La4Ti3O12 (#148) (+2.4% biaxial strain in the (11-20) plane, other dimensions held) was studied in r2SCAN, where its lowest zone-centre optic mode frequency (negative when imaginary) equals 57.70 cm-1, its average high-frequency dielectric constant equals 5.428 and its mean long-wavelength refractive index equals 2.330. Within r2SCAN, Ca2ZrSnN4 (#10) is found to have a calculated direct band gap of 1.584 eV. La5Ta2O12 (C2/m) was studied in SevenNet-l3i5 (machine-learned potential), where its atomic volume equals 15.8 Å³/atom. Within HSEsol, ordered SnMnS1.5Te0.5 (#6) is found to have a calculated energy gap of 1.28 eV. Within r2SCAN, LaTa2Ir2 (#69) is found to have a unit-cell parameter a of 6.307 angstrom, a unit cell dimension b of 6.308 angstrom, a cell length c of 10.69 angstrom, a ρ of 13.83 g/cm³, an average nearest-neighbor distance ⟨d_NN⟩ of 2.754 angstrom and a mean interatomic distance between tantalum and its 4 nearest neighbouring atoms of 2.583 angstrom. HfTaN2 (#164) was studied in r2SCAN, where its E_form equals -1.28 eV per atom. MgIrPtZn (#216) was studied in LDA, where its electronic density of states near the Fermi level (within about 0.2 eV) equals 0.273 states/eV per atom and its average Fermi velocity equals 8.978 10⁵ m/s. HfMoGe4 (#12) was studied in rev-vdW-DF2 (remark: doubtful: it includes the strain energy of another functional's geometry), where its E_form equals -0.20 eV per atom. Hg5ZnS5Te (#8) was studied in PBEsol (remark: without LO-TO splitting), where its highest phonon wavenumber at q = 0 (without LO–TO splitting) equals 369 cm-1. Within RS-DDH, PNO (I212121) is found to have a calculated direct band gap of 8.665 eV. Within PBEsol, SrAgGa (#44) is found to have an E_form of -0.41 eV per atom. SnGe13 (#119) was studied in PET-OMat-S (machine-learned potential) (remark: without LO-TO splitting), where its highest phonon wavenumber at q = 0 (without LO–TO splitting) equals 272 cm-1. Within SCAN+rVV10, La3YO (Pm-3m) is found to have an atomic volume of 27.5 Å³/atom. Pb2CdSnSe4 (#160) (+1.6% uniaxial strain along [0001]) was studied in MACE-MPA-0 (machine-learned potential), where its atomic volume equals 27.9 Å³/atom. Within r2SCAN, ordered In0.25Ga0.5Al0.25Sb (#121) is found to have an atomic volume of 30.5 Å³/atom. Within HSE06, HfMnAu4 (P4/mmm) (at 16 GPa) is found to have a lowest zone-centre optic mode frequency (negative when imaginary) of 74.17 cm-1. BaSe3 (barium triselenide) (#63) was studied in HLE16 (remark: doubtful), where its average high-frequency dielectric constant equals 4.051 and its mean long-wavelength refractive index equals 2.013. TaMoCoPt (Pmmm) was studied in SCAN+rVV10, where its atomic volume equals 14.1 Å³/atom. Within MACE-MPA-0 (machine-learned potential), YCo2Ge2 (I4/mmm) (-3% biaxial strain in the (001) plane) is found to have an atomic volume of 15.5 Å³/atom. Within r2SCAN, Sr2Ni2GaGe (#99) is found to have an electronic density of states near the Fermi level (within about 0.2 eV) of 0.759 states/eV per atom. BaSr2Tl3S3Cl3 (#8) (+2% biaxial strain in the (001) plane, other dimensions held) was studied in M06-2X, where its calculated energy gap equals 5.25 eV. Sr2FeAuO6 (R-3) was studied in MACE-MPA-0 (machine-learned potential) (remark: not the ground state), where its lowest zone-centre optic mode frequency (negative when imaginary) equals 36.28 cm-1. Within r2SCAN, K2Tl3InCl6 (#5) is found to have a lowest zone-centre optic mode frequency (negative when imaginary) of -30.58 cm-1, an average high-frequency dielectric constant of 3.532 and a mean long-wavelength refractive index of 1.879. Within r2SCAN, BaSc2Te4 (Cccm) is found to have a calculated energy gap of 1.85 eV. Within PET-OMAD-S (machine-learned potential), ZnPt (#221) (remark: doubtful: the cell is unstable against strain in DFT) is found to have a c11 of 136.2 GPa, a c12 of 202.5 GPa and a c44 of 90.41 GPa. ZrTi2Se6 (R-3) (+3% biaxial strain in the (0001) plane) was studied in HSE06+D3(BJ), where its strain energy per atom equals 17.63 meV per atom and its ⟨σ_∥⟩ (tension positive) equals 4.222 GPa. BiMoN3 (Pmc21) was studied in LDA (remark: doubtful: it includes the strain energy of another functional's geometry), where its E_form equals -0.09 eV per atom. MoAl4 (R-3m) was studied in HSE06, where its lowest zone-centre optic mode frequency (negative when imaginary) equals 82.21 cm-1. ordered Sr0.5Ba0.5O2 (#5) (on the lattice of SrCaO4) was studied in PBEsol+D3(BJ), where its calculated direct band gap equals 2.616 eV. Within r2SCAN, ordered Cs0.5Rb0.5LiSe (#99) is found to have a direction-averaged hole mass m_h (harmonic mean) of 0.982 mₑ. CaMg2CdO4 (#65) was studied in PBEsol (remark: doubtful: two programs disagree under PBEsol), where its lowest zone-centre optic mode frequency (negative when imaginary) equals 98.52 cm-1. Al5GaSn (P4/mmm) was studied in PET-OMAD-S (machine-learned potential), where its bulk modulus B equals 64 GPa.